HSE06 ΔSCF on r2SCAN+rVV10 geometries predicts that a surface O atom (bonded to H and 2 La; 0.1 Å above the adsorbate-free surface's top heavy atom) beside reacted HCOOH (split into CHO2 (on La) and H (on O)) on hydroxylated h-La2O3(0001) with 10.0 OH nm⁻² (areal coverage of 0.83 per square nanometer) (remark: its lab check passed, but had no case like this; one of several forms of this termination; the surface is metastable, as it has a lower form; other products may be lower; a little less sure, as it converged slowly) has an O 1s core-level binding energy (CLBE, from the surface's pre-adsorption vacuum level, aligned to one measured peak) of 534.01 eV. rev-vdW-DF2 gives substitutional Mg on the Si site 2.8 Å below the Si/Ti-terminated C54-TiSi2(131) surface (c > b > a cell setting) (remark: this method missed its lab check on pure metals) an E_sub (Mg replacing Si, solid Mg and Si as references) of 1.50 eV and an energy of the impurity at this site relative to the same kind of site 4.6 Å deep (negative means more stable here) of -0.02 eV. r2SCAN+rVV10 predicts that the etch step (*Ge)(*GeH)GeCl2 → the surface without it + GeCl2(g) (GeCl2 leaving; once the site has reacted with 1 HCl) on H-terminated Ge(110) (one H per surface Ge atom) (1.36 nm² supercell) has a ΔE_ZPE‡ of -0.05 eV and a zero-point energy correction to ΔE_rxn, products separated of -0.05 eV. r2SCAN+rVV10 predicts that the band of the bend of SiH bonded to three Si (mixed with the bend of SiH bonded to Ge and two Si; 4 modes per cell) beside the reacting site before the step SiH2Cl2(g) → SiH2Cl* + Cl* (at two bonded surface atoms (bare Si and bare Ge)) on otherwise H-passivated (110) surface of Si (1.3 nm² supercell) has a lower end of the band's harmonic frequency range of 618 cm-1 and a highest harmonic frequency in the band of 634 cm-1. r2SCAN+rVV10 predicts that polar orthorhombic (Pca21) HfO2 with Eu on 6.25% of the cation sites and compensating vacancies on 1.56% of the O sites (0 GPa, one Hf30Eu2O63 quasirandom supercell, spatially uniform +P to −P switching, cross-plane oxygen motion through Pbcm) (remark: 4f levels left out) has a volume per cation at the transition state of 32.90 Å³ and a computed band-gap energy (at the transition state) of 3.82 eV. r2SCAN+rVV10 gives a freestanding anatase-phase (I41/amd) TiO2 nanosheet with (101) faces and 6 cation layers (2×1 cell with bare faces: 2 Y substituted for Ti, 1 V_O, 39 Å² cell, dopant layer = 2nd cation layer from the surface) (remark: not checked against measurements; the k-mesh can miss a band edge) an ionisation energy at the face closer to the dopants of 7.24 eV, an energy from the valence band maximum to the vacuum level at the far face of 7.70 eV, an electron affinity (EA) at the face closest to the dopants of 4.49 eV, an electron affinity χ on the far side of the film of 4.95 eV and a computed band-gap energy (counting any surface states) of 2.75 eV. rev-vdW-DF2//r2SCAN+rVV10 predicts that the reaction O-GaMe2* + AcOH → O-GaMe(OAc)* + CH4 (co-reactant's ligand exchange; following O-H* + GaMe3 → O-GaMe2* + CH4; the grafted Ga is bonded to one O and one OH of the surface) on α-cristobalite SiO2(101) with a single-silanol density of 4.9 nm⁻² (1.63 nm² surface cell) (remark: not checked against measurements) has an overall reaction energy ΔE (isolated reactants → isolated products) of -1.25 eV, a reaction energy from separated reactants to separated products at the most favorable site found of -1.49 eV and a ΔE (separated reactants → adsorbed products, before desorption) of -1.06 eV. r2SCAN molecular dynamics predicts that one impact of a neutral 50 eV Ar atom on hydroxylated monoclinic HfO2(-111), with 2.3 terminal OH, 2.3 bridging OH and 2.3 H2O per nm² (incident along the normal, aimed at a point 0.1 Å from the highest Hf atom, on a line that passes 1.78 Å from O 1.0 Å below the top and 0.10 Å from Hf 2.1 Å below the top, slab at 0 K) (remark: not checked against measurements; the pseudopotentials make the closest collision's repulsion too high; the total energy wasn't well conserved; one trajectory, not a mean) has an outgoing kinetic energy of the scattered argon projectile of 21.24 eV and a retained energy fraction of reflected Ar of 42.5 %. RPBE//rev-vdW-DF2 predicts that the reaction Cu(hfac)(vtms)(g) + 2 Al(CH3CH(CH2)CH3)3(g) → CuAl2(s) + vtms(g) + 3/5 CF2CCHCCF(g) + 11/10 CH3CH(CH3)CH3(g) + 49/10 CH3C(CH2)CH3(g) + 2 CO(g) + 21/5 HF(g) (hfac: hexafluoroacetylacetonate, vtms: vinyltrimethylsilane, SiC5H12) (remark: this method missed its lab check, putting depositions too far uphill) has an electronic energy of reaction of 2.79 eV, a reaction free energy ΔG(T = 200 °C, p_i = 1 bar for each gas) of -6.15 eV, a reaction free energy ΔG(T = 300 °C, p_i = 1 bar for each gas) of -7.87 eV and a reaction free energy ΔG(T = 400 °C, p_i = 1 bar for each gas) of -9.58 eV. r2SCAN+rVV10 gives the etch step *TaO + *F → TaOF(g) (the Ta is an adatom, and takes F from the terrace) on Ta(110) at a terrace loading of 7.3 F/nm² (surface unit cell of 1.23 nm²) (remark: not checked against measurements) a forward activation energy of 0.60 eV, a reverse activation barrier relative to the adsorbed products of 0.43 eV and an overall barrier including desorption (largest rise from any state to a later one) of 5.55 eV. rev-vdW-DF2//r2SCAN+rVV10 predicts that the ligand transfer F* + Hacac → acac* + HF, which hands acac to a top Ca atom (originally bonded to 7 F) on CaF2 surface with (111) orientation (surface unit cell of 1.52 nm²) (remark: not checked against measurements) has an adsorption energy of the unreacted molecule (negative = exothermic) of -0.70 eV, an overall reaction energy, separated reactants to separated products of 0.65 eV, a reaction energy before product desorption, relative to the separated reactants of -0.06 eV and an energy change on desorption of the gaseous product of 0.71 eV. HSE06 ΔSCF on r2SCAN geometries predicts that an O atom (of a hydroxyl; neighbours Ga at 1.86 Å (which has 4 O), Ga at 1.95 Å (5 O); H at 1.009 Å; 1.01 Å from the defect) at an O vacancy holding two H (charge +2; as one H on metal and a hydroxyl; the missing O was bonded to 3 Ga; nearest metals Ga at 1.7 Å, Ga at 2.1 Å, Ga at 2.9 Å, Ga at 3.3 Å and Ga at 3.4 Å) in amorphous-phase Ga2O3 (remark: a learned potential made the glass; without the cell's charged background, about 0.2 eV higher per unit of positive charge) has a ΔBE(O 1s) relative to the O mean in the defect-free film of 1.43 eV. HSE06 ΔSCF on r2SCAN geometries predicts that amorphous gallium zinc oxide with an atomic Ga:Zn ratio of 1:5 (pristine structure from quench run 5) (remark: such values missed their lab check; a learned potential made the glass) has a shift in the mean binding-energy separation (O 1s minus Ga 2p) with respect to crystalline β-Ga2O3 of -0.18 eV and a change in mean BE(O 1s) − mean BE(Zn 2p) vs. crystalline ZnO of -0.23 eV. ωB97M-V/SMD//B3LYP-D4 predicts that Zr–O bond cleavage in Zr(OH)3-OZr(OH)3 (a cluster model of ZrO2) by OH⁻ in aqueous solution (2 additional explicit water molecules, 1 M etchant, hydrolysis) (remark: this method missed its lab check; the metal has fewer neighbors than in many solids, so may react far more easily than its film; the metal may hold too few waters; ωB97M-V's barriers on metals are below measured ones; forms with a further bridge, which can be much lower, were left out) has a Gibbs free energy barrier at 25 °C (largest rise from the reactants or any preceding minimum) of 47.6 kJ mol⁻¹ and a decadic logarithm of the Eyring–Polanyi rate per bond in s⁻¹ at 25 °C with etchant at 1 mol dm⁻³ of 4.5. r²SCAN predicts that a solute P atom at the [1-10] symmetric tilt CSL boundary Σ19(331) in FCC Cu (most energetically favourable site, 1 impurity atom per 1.11 nm²) has a shortest P–Cu interatomic distance involving the solute of 2.36 angstrom, a net atomic charge of the P solute (Bader) of -0.57 e and a P solute Voronoi volume of 11.4 Å³. r²SCAN gives beryllium incorporated on the silicon sublattice in 4H-SiC [No. 186] (4H polytype, charge -2, C3v symmetry, local vibrational mode: the highest of 3, mostly of atoms other than the defect's Be, in a phonon gap) (remark: its lab check passed, but had no case like this) a harmonic frequency ω of 700 cm-1. B3LYP-D4/C-PCM predicts that the second intermediate species formed when an aqueous HF2⁻ ion breaks the tungsten–oxygen bond of the WO3 model compound WO2(OH)-OWO2OH (4 further explicit waters, etchant at 1 mol/L, a path on which the metal first binds the new group; at this point: with the bond whole and a new group other than water on the metal) has an interatomic distance r(W-O) for the bond to the departing group of 1.899 angstrom. optB86b-vdW on r2SCAN geometries gives titanium incorporated on the ruthenium sublattice in RuSi [No. 221] (chemical-potential range limited by precipitation of the pure elements or by vacancies forming spontaneously, without other compounds as competing phases) (remark: not checked against measurements) a heat of solution of bulk titanium at the Ru-rich limit of 0.56 eV and a heat of solution of bulk titanium at the Si-rich limit of -0.05 eV. DD-RSH-CAM gives rhenium incorporated on the gallium sublattice in GaSb-I (remark: an unsure finite-size correction) a ZPL (h⁺ capture at q = -1) of 0.83 eV. r²SCAN gives Pb occupying Al lattice sites at the Σ7 (321)[-111] symmetric tilt grain boundary in fcc Al (one Pb per 0.30 nm² of grain boundary, 0 K tensile test along the boundary normal without Poisson contraction, 52-site bicrystal, smallest width 4.9 Å, boundary separation 14 Å, strain referenced to the pristine bicrystal length, tensile positive) (remark: a rearranged structure's, as it has already given way in part) a normal stress at 21% elongation of 5.3 GPa. RPBE on r2SCAN+rVV10 geometries gives (0001)-oriented wurtzite Al0.67Sc0.33N between shorted (111)-oriented platinum electrodes (8 cation planes thick, ordered alloy with zigzag chains of the rarer cation, fcc Pt strained to fit the film, abrupt single-domain model, with W in place of the metal of the electrode's first plane at its top interface) (remark: not checked against measurements; an electrode reconstructed; such voltages were far off in lab checks, mostly with the wrong sign) a built-in bias V_bi (TE minus BE electron barrier, D = 0) of -0.81 V. GGA-PBEsol predicts that vacancy-assisted diffusion of substitutional calcium on indium sites in ZB InP (path: the lowest for long-range travel, charge -4) (remark: the pair may not be bound) has a migration energy barrier of 1.56 eV. PBEsol on r2SCAN geometries predicts that vacancy-assisted zirconium migration in Ni2Si [No. 62] (substitutional on the Ni site, paired with a Ni vacancy, b < a < c setting, chemical potentials limited by the elemental phases or spontaneous vacancy formation, competing compounds neglected) (remark: the same calculation in r2SCAN missed its lab check; an upper bound; diffusion in real samples may be far faster) has an activation energy of diffusion with equilibrium vacancies, Ni-rich of 2.65 eV and an activation energy of diffusion with equilibrium vacancies, Si-rich of 1.71 eV. r²SCAN gives palladium in an interstitial position in Mo2N [No. 141] a partial charge on palladium from Bader analysis of -0.75 e, a local magnetic moment on Pd of 0 μB, a relaxation volume ΔV_rel of 19.7 Å³, a shortest palladium-molybdenum distance of 2.35 angstrom and a shortest palladium-nitrogen distance of 2.80 angstrom. r2SCAN+rVV10 gives the reaction InCH3(g) + H* → InH(CH3)* (insertion in a surface bond) at a surface N atom on H-covered AlN(000-1) (H on three top atoms in four, 1.00 nm² cell) (remark: charges from the smooth valence density) a net Bader charge of the reacting N at the TS of -2.21 e, a net Bader charge of the reacting H at the TS of -0.07 e and a net Bader charge of the reacting In at the TS of 0.93 e. harmonic transition-state theory on rev-vdW-DF2 gives the decomposition of surface-bound (CH3)3CNH2 to surface-bound CH3C(CH2)(CH3)NH2 and H on Mo(110) with 3.6 coadsorbed N(CH3)2 per nm² (1.12 nm² surface supercell) (remark: this method missed its lab check on clean surfaces' barriers; the layer rearranges into a higher form than its reference, and a lower one may exist; may be too fast, as any rise to the separated fragments isn't counted) a log10 of the forward rate constant in s⁻¹ at 200 °C of 5.5, a log10 of the forward rate constant in s⁻¹ at 300 °C of 6.7, a log10 of the forward rate constant in s⁻¹ at 400 °C of 7.6 and a log10 γ (reaction probability per gas-phase collision with the surface, no blocking by the layer, 300 °C) of -10.0. PBEsol on HSE06 geometries gives a complex of yttrium incorporated on the zirconium sublattice and titanium incorporated on the zirconium sublattice in monoclinic ZrO2 (charge 0, spin 1/2, about C1 symmetry, nucleus: Ti with 6 O at 1.85 to 2.14 Å, part of the defect, 2.85 Å from the atom with the most spin) (remark: transition-metal guests' couplings missed their lab check; a lower, rearranged state exists) an A_iso(⁴⁷Ti) of 0.45 MHz and a ⁴⁷Ti anisotropic hyperfine coupling b (A∥ = a + 2b) of 0.11 MHz. r²SCAN predicts that the C11b MoSi2(110) / 4 atomic planes of bcc W(110) / C11b MoSi2(110) junction (listed from the bottom up, matched at 4:10:4 surface cells, strained by up to 0.7%, each crystal's close-packed rows turned from the last one's by 4° then 4°) (remark: this method missed its lab check; an idealized interface) has a W_adh between W and the upper MoSi2 slab of 4.50 J/m^2. r2SCAN+rVV10 predicts that a surface Rh atom (bonded to 9 Rh, and to C of the adsorbate; 0.2 Å above the adsorbate-free surface's top heavy atom; one of 3 alike) beside intact adsorbed Co(CO)3(NO) on bare Rh(111) (coverage 1.01 per nm²) (remark: at best metastable, as a reacted form is lower) has a Rh-Rh bond length (min) of 2.67 angstrom, a length of the longest rhodium–rhodium bond of 2.79 angstrom and a Rh–C bond length to the adsorbate of 1.90 angstrom. rev-vdW-DF2 gives an ordered monolayer of the carboxylic acid C12H24O3 (R-COOH → RCOO* + H*, R = 11-hydroxyundecyl, H* on a surface anion) on pristine (110) surface of rutile TiO2 (Γ = 5.23 molecules nm⁻², 2/cell) (remark: not checked against measurements; sensitive to the slab's thickness; not every molecule is bonded to the surface; protons moved, so the layer isn't quite the equation's product) an average reaction energy per adsorbate (uncoated surface and gas as reference, negative = favourable) of -2.33 eV and a reaction energy per unit area relative to the uncoated surface and gas-phase molecules (negative = favorable) of -12.2 eV/nm². HSE06 on r2SCAN geometries predicts that an O atom (bonded to 2 Ga; 2.91 Å from the defect) at an O vacancy (charge 0; the missing O was bonded to 2 Ga and 1 Zn; nearest metals Ga at 1.5 Å, Ga at 1.6 Å, Zn at 2.7 Å, Ga at 3.0 Å and Ga at 3.5 Å) in amorphous oxide with a metal composition of In:Ga:Zn = 1:4:1 (remark: such values missed their lab check; a learned potential made the glass) has a ¹⁷O quadrupole coupling constant (C_Q) of -5.19 MHz. optB86b-vdW on r2SCAN geometries predicts that nickel incorporated on the carbon sublattice in MoC [No. 187] (remark: not checked against measurements) has a solution energy of Ni relative to bulk Ni and diamond of 4.62 eV.